At the transition-state theory on r2SCAN+rVV10 level, the reaction O-H* + BuCN → O-(BuCN·H)* (BuCN = pentanenitrile) on a-SiO2 (4.1 OH/nm²) (lateral cell area 1.45 nm², under 10 Pa of gas) (remark: this method missed its lab check on sticking probabilities; a lower path may exist; one patch of a glass that a learned potential made; the product can fall back, so it assumes a further step that takes 1 s; the slab has a lower form) shows a log10(net TOF / s⁻¹) at 150 °C, without competing reactions of -10.1, a log10(net TOF / s⁻¹) at 250 °C, without competing reactions of -10.8, a log10(net TOF / s⁻¹) at 350 °C, without competing reactions of -11.4 and a log10(net TOF / s⁻¹) at 450 °C, without competing reactions of -11.8.
At the transition-state theory on rev-vdW-DF2//r2SCAN+rVV10 level, the reaction [C6H13S]* + Ru(EtCp)2 → EtCp* + [C6H13S]Ru(EtCp) (Ru(EtCp)2 = bis(ethylcyclopentadienyl)ruthenium) at a full inhibitor layer of hexanethiol (bound by HexSH → C6H13S* + ½ H2; 5.7 per nm²) on bare ruthenium(0001) (lateral cell area 1.57 nm², under 10 Pa of gas) (remark: not checked against measurements; an inhibitor lifts off the surface, over an unknown barrier; from a constrained structure, not a true saddle; the final products' energy is unknown; with estimated vibrations) shows a log10(net TOF / s⁻¹) at 150 °C, without competing reactions of -80.8, a log10(net TOF / s⁻¹) at 250 °C, without competing reactions of -65.7 and a log10(net TOF / s⁻¹) at 350 °C, without competing reactions of -55.4.
According to transition-state theory on optB88-vdW//r2SCAN+rVV10, the reaction MeSH → CH3S* + H* (by C-H scission; MeSH = methanethiol) on bare tungsten(110) (lateral cell area 1.13 nm², under 10 Pa of gas) (remark: r2SCAN+rVV10 missed its lab check on sticking probabilities; assumes that the H is carried off; with estimated vibrations) has a log10(net TOF / s⁻¹) at 150 °C, without competing reactions of 4.1, a log10(net TOF / s⁻¹) at 250 °C, without competing reactions of 4.5, a log10(net TOF / s⁻¹) at 350 °C, without competing reactions of 4.5 and a log10(net TOF / s⁻¹) at 450 °C, without competing reactions of 4.4.
According to transition-state theory on r2SCAN+rVV10, the reaction N-H* + Ru(PhEt)(Et-chd) → N-Ru(Et-chd)(PhEt·H)* (Ru(PhEt)(Et-chd) = (1-ethyl-1,4-cyclohexadiene)(ethylbenzene)ruthenium) at a full inhibitor layer of acetylacetone (enol) (bound by Hacac + NH2* → C5H7O2* + NH3; 3.4 per nm²) on amorphous Si3N4 film surface with NH2 and NH site densities of 4.3 and 4.3 nm⁻², respectively (lateral cell area 1.16 nm², under 10 Pa of gas) (remark: not checked against measurements; crowded by its periodic images; from a constrained structure, not a true saddle; its edge-sharing tetrahedra may be unusually reactive; one patch of a glass that a learned potential made; the final products' energy is unknown; the slab has a lower form; with estimated vibrations) has a log10(net TOF / s⁻¹) at 150 °C, without competing reactions of -89.4, a log10(net TOF / s⁻¹) at 250 °C, without competing reactions of -72.8 and a log10(net TOF / s⁻¹) at 350 °C, without competing reactions of -61.5.
At the transition-state theory on HSE06-D3(BJ)//r2SCAN+rVV10 level, the reaction [C6H6N]* + Ru(EtCp)2 → EtCp* + [C6H6N]Ru(EtCp) (Ru(EtCp)2 = bis(ethylcyclopentadienyl)ruthenium) at a full inhibitor layer of aniline (bound by aniline + OH* → C6H6N* + H2O; 4.5 per nm²) on a-Al2O3 (7.2 OH/nm²) (lateral cell area 1.11 nm², under 10 Pa of gas) (remark: not checked against measurements; a surface atom is drawn up, over an unknown barrier; an inhibitor lifts off the surface, over an unknown barrier; from a constrained structure, not a true saddle; one patch of a glass that a learned potential made; the final products' energy is unknown; the slab has a lower form; with estimated vibrations) shows a log10(net TOF / s⁻¹) at 150 °C, without competing reactions of -68.6, a log10(net TOF / s⁻¹) at 250 °C, without competing reactions of -56.0 and a log10(net TOF / s⁻¹) at 350 °C, without competing reactions of -47.4.
At the transition-state theory on r2SCAN+rVV10 level, the reaction OH* + CF3COOH → O2CCF3* + H2O on a-HfO2 (6.7 OH/nm²) (lateral cell area 1.19 nm², under 10 Pa of gas) (remark: this method missed its lab check on sticking probabilities; an upper limit; no saddle was found; one patch of a glass that a learned potential made; with estimated vibrations) shows a log10(net TOF / s⁻¹) at 150 °C, without competing reactions of 4.4, a log10(net TOF / s⁻¹) at 250 °C, without competing reactions of 4.3, a log10(net TOF / s⁻¹) at 350 °C, without competing reactions of 4.3 and a log10(net TOF / s⁻¹) at 450 °C, without competing reactions of 4.3.